Experimentally, Zr2InN (P63/mmc) has a = 3.27, c = 14.83 Å (MAX phase) and a density of 7.53 g/cm³ (hexagonal, X-ray density). We ran DFT-r2SCAN on Zr₂InN MAX phase and found that its lattice constant a is 3.292 Å, its lattice constant c is 14.90 Å, its density is 7.390 g/cm³ and its mean distance to the nearest neighbour is 2.487 Å.
When PbH₃BrClF [Pnma] is calculated with HSE06+D3(BJ), the mean electron mass is 1.25 electron masses.
When Ta₃SiC [Cmcm] is calculated with MACE-MPA-0 (machine-learned potential) (remark: without LO-TO splitting), the top optical phonon is 658 cm⁻¹.
When Ga3InN2As2 [Pm] is calculated with DFT-PBEsol, the density of states within about 0.2 eV of the Fermi level is 0.128 states/eV per atom.
When BaLi₂Pd [Cmcm] is calculated with DFT-r2SCAN, the density of states within about 0.2 eV of the Fermi level is 0.439 states/eV per atom.
We ran DFT-PBEsol on Mg4Co8Al3Si [Pm-3m] and found that its longitudinal speed of sound in a polycrystal is 7.025 km/s, its transverse speed of sound in a polycrystal is 4.158 km/s and its elastic Debye temperature is 601.6 K.
When TaW₃Se₇Te [P3m1] is calculated with PBEsol+SOC, the calculated band gap is 0.0 eV.
When NaMg₂AlSe₄ [I4̄2m] is calculated with PET-OMat-S (machine-learned potential) (remark: without LO-TO splitting), the top optical phonon is 344 cm⁻¹.
We ran DFT-PBEsol on Fe₂CoPt₂Ni₃ [Pmmm] and found that its net moment is 1.3 μB per atom.
When Sr₃Zn₂Sn₂ [Immm] (-3% (001) biaxial strain) is calculated with SevenNet-0 (machine-learned potential), the energy relative to the unstrained cell is 8.217 meV/atom and the mean in-plane stress, positive in tension is -1.407 GPa.
When Cs2AlGaC4O12 [P-1] is calculated with evGW0@r2SCAN, the calculated band gap is 7.3 eV.
When Mg₃Y₂CuAu [C2] (ordered variant in Amm2) is calculated with MGGAC, the density of states within about 0.4 eV of the Fermi level is 0.567 states/eV per atom.